[DFT-PBEsol] Ga2Pd2Ca3 (Pbcm, #57), (110) face: surface energy σ = 0.94 J/m²
[r²SCAN+rVV10] In2PdCa (Cmcm, #63): net spin moment = 0.00 μ_B/atom
[DFT (r2SCAN)] GeTe2 (I-42d, #122): Eg^dir (r2SCAN starting bands) = 1.19 eV
[phonons alone in r²SCAN, at 300 K] Ta3NbC4 (Cmmm): r2SCAN electron mean free path at 300 K = 3.6 nm
[r²SCAN with independent particles and HSE06's gap] ZnMg2S3 (Cc, #9): Abbe number Vd = 23.0, variation of the optical absorption onset with polarisation = 0.02 eV, electronic contribution to the relative permittivity at the independent-particle level = 4.28, theoretical maximum solar cell efficiency for a film 500 nm thick = 0.0 %, linear absorption coefficient at a wavelength of 589 nm = 0.00 per μm
[AMSET without the carriers' screening of phonons (r²SCAN's bands fitted to HSE06's, without spin-orbit coupling)] Zn4TeS3 (Pmn21, #31), temperature: 600, bands: hse06, carriers: holes, doping: 19: AMSET-predicted Seebeck coefficient α at nh = 10¹⁹ cm⁻³ and T = 600 K = 412 μV K⁻¹, peak thermoelectric power factor (PF) for holes calculated with AMSET at 600 K = 8.6 μW/(cm K²), (S²σ)_max for hole doping along the highest-PF axis (AMSET, T = 600 K) = 11.1 μW/(cm K²), AMSET peak σS² along the most favorable axis divided by σS² along the least favorable axis at equal p-type doping and 600 K = 1.6, ZT_max (p-type, T = 600 K, κph assumed) = 0.34
[PBEsol+DMFT at 600 K with no U on the anions] 4H-Mn2SrBaO6, double counting: following, bands: pbesol, kelvin: 600, wavelength: 633: Eg (paramagnetic, DMFT optics) = 1.3 eV, DMFT-calculated reflectivity R at λ = 633 nm = 26 %, absorption coefficient at a wavelength of 633 nm from dynamical mean-field theory = 8.1 per μm, optical absorption edge of the insulator at α = 5 μm⁻¹ from dynamical mean-field theory = 1.7 eV, share of incident solar energy absorbed by a 200 nm thin film in DMFT = 52 %
[Meep, on r²SCAN with the gap of HSE06] La3Si6N11 (P4bm, #100): extinction ratio of the wire-grid polariser at a wavelength of 193 nm = 31.8 dB, WGP transmittance at 193 nm = 23 %
[DFT (r2SCAN)] AlY2S (Cmcm, #63): shear modulus = 33 GPa, elastic modulus (E) = 87 GPa
[DFT (r2SCAN)] Al16Rh7Ti6 (Fm-3m, #225), (331) face: surface energy σ = 1.95 J/m²
[r²SCAN, from the Fermi surface] A15 Nb3Os (Pm-3n): ⟨ħω_p⟩ = 4.84 eV
[DFT (r2SCAN)] ScCa5O6 (C2/m, #12): ρph(300 K) along the best-conducting direction (r2SCAN, SOC-corrected where applicable) = 22.61 μΩ-cm
[DFT (r2SCAN)] Zn3TeS2 (Imm2, #44), temperature: 300: phonon thermal conductivity κph in the direction where it is highest, from the Boltzmann equation with r2SCAN at 300 K = 17.31 W/mK, r2SCAN-BTE orientationally averaged lattice thermal conductivity at 300 K in the isotopically pure limit = 17.19 W/mK, Γ_4ph/Γ_total of heat-carrying phonons at 300 K (r2SCAN, BTE) = 17.7 %, Λ at κ_cum/κL = 0.5 (r2SCAN phonon BTE, 300 K) = 225.2 nm, κph,a (300 K, r2SCAN BTE) = 15.80 W/mK, lattice thermal conductivity along the b axis at 300 K (BTE, r2SCAN) = 17.31 W/mK
[r²SCAN, for the best-conducting or the mean polarisation] Lu5Ge3 (P63/mcm) (remark: above a zero of ε1 at 0.55 eV that is too damped to count): lowest plasmon excitation energy (polarization-averaged or polarized along the best-conducting direction) = 15.61 eV
[harmonic phonons in HSE06 (as a correction to r²SCAN's)] Sr2Ge (Fm-3m, #225), element: Ge: lowest zone-center optical phonon frequency (HSE06, imaginary shown as negative) = 120 cm^-1, HSE06 hybrid-functional frequency of the top Gamma-point mode excluding the LO shift = 123 cm^-1, wavenumber of the softest cell-doubling phonon with the HSE06 hybrid functional (negative when imaginary) = 38 cm^-1, HSE06 most negative phonon frequency (0 if no imaginary modes) = 0 cm^-1, maximum phonon frequency (HSE06) = 160 cm^-1, average phonon frequency (HSE06) = 102 cm^-1
[DFT (r2SCAN)] VLaN3 (C2/m, #12): enthalpy of formation = -1.16 eV/atom